First-principles data

amorphous-phase InGaZnO₄, Zn atom (bonded to 4 O; 3.23 Å from the defect) at interstitial H (charge -1; as H on metal; nearest metals In at 1.9 Å, In at 1.9 Å, Ga at 2.8 Å, Ga at 2.8 Å and Zn at 3.2 Å)
functional: DFT (r2SCAN)
remark: such values missed their lab check; a learned potential made the glass; usually not the lowest form at this charge; includes a lasting rearrangement of the glass
C_Q (e²qQ/h) of ⁶⁷Zn: 33.0 MHz
asymmetry parameter η of the electric field gradient tensor: 0.71

β-silicon nitride, carbon dopant on a nitrogen site next to a nitrogen vacancy (C(N)–V(N)), charge +1, spin 1/2, on the N site with 3 Si at a mean 1.74 Å and the N site with 3 Si at a mean 1.74 Å, about C1 symmetry, nucleus: Si with 4 N at 1.72 to 1.75 Å, 4.47 Å from the atom with the most spin
functional: hybrid DFT (HSE06)
remark: this charge is never the stable one; the isotropic part lacks core polarization
Si-29 contact hyperfine constant: -6.87 MHz
²⁹Si anisotropic HFCC A_aniso (A∥ = A_iso + 2A_aniso): -0.78 MHz

Ba₃Al₂Ge₂ [Immm, No. 71], r2SCAN structure, axes a < b < c
functional: DFT (r2SCAN)
areal ballistic conductance for transport normal to the (001) plane: 0.0461 ×10¹⁵ S/m²
areal ballistic conductance for transport normal to the (100) plane: 0.241 ×10¹⁵ S/m²
areal ballistic conductance for transport normal to the (010) plane: 0.158 ×10¹⁵ S/m²
areal ballistic conductance for transport normal to the (110) plane: 0.224 ×10¹⁵ S/m²
areal ballistic conductance for transport normal to the (101) plane: 0.235 ×10¹⁵ S/m²
areal ballistic conductance for transport normal to the (011) plane: 0.153 ×10¹⁵ S/m²

aqueous conversion of [Ca(C4H4O6)(H2O)5] (dodecahedral, singlet, ligand bound by 2 alcohol OH and 1 carboxyl O, protonated at coordinated alcohol O ×2) to [Ca(C4H4O6)(H2O)5] (capped trigonal prismatic, singlet, ligand bound by 2 carboxyl O, protonated at alcohol O ×2), ligand, in any protonation state: L-tartrate
functional: LC-ωPBE-D3(BJ)/SMD//B3LYP-D4 with no outer waters
remark: not checked against measurements
standard Gibbs free energy change at 25 °C: 1.2 kJ mol⁻¹

loss of one Cl atom from adsorbed MoO₂Cl₂ to the Mo(110) surface, leaving MoO₂Cl* and Cl*, at a chlorine precoverage of 5.3 atoms per nm², 1.12 nm² cell
functional: rev-vdW-DF2
remark: this method missed its lab check on clean surfaces' barriers; the layer rearranges into a higher form than its reference, and a lower one may exist
apparent activation barrier, referenced to the gas-phase reactant: -3.43 eV
transition-state destabilisation relative to the clean surface, both energies referenced to the gas (positive = less stable): 1.06 eV

aqueous conversion of [Hf(C6H5O7)(OH)3]²⁻ (distorted octahedral, singlet, ligand bound by 1 alcohol OH and 2 carboxyl O, protonated at coordinated alcohol O) to [Hf(C6H5O7)(OH)3(H2O)]²⁻ (octahedral, singlet, ligand bound by 1 alcohol O and 1 carboxyl O, protonated at carboxyl O), balanced by liquid water; ligand, in any protonation state: citrate
functional: LC-ωPBE-D3(BJ)/SMD//B3LYP-D4 with no outer waters
remark: not checked against measurements
standard Gibbs free energy change at 25 °C: 32.6 kJ mol⁻¹

formation of CuH(SiHCl₂)I from CuI and SiH₂Cl₂ by gas-phase oxidative addition
functional: PBE0-D3(BJ) on a saddle from the learned potential OrbMol-v2
remark: not checked against measurements; DFT didn't confirm this saddle
transition-state electronic energy relative to the separated reactants (triplet path): 231.7 kJ/mol

a-In–Ga–Zn–O with cation ratio In:Ga:Zn = 1:2:1, O atom (bonded to 1 In and 2 Ga; 2.97 Å from the defect) at an O vacancy (charge 0; the missing O was bonded to 1 In and 2 Ga; nearest metals Ga at 1.4 Å, In at 1.7 Å, Ga at 2.9 Å, Zn at 3.3 Å and Ga at 3.4 Å)
functional: LAK on r2SCAN geometries
remark: such values missed their lab check; a learned potential made the glass
¹⁷O quadrupolar coupling constant C_Q: 5.06 MHz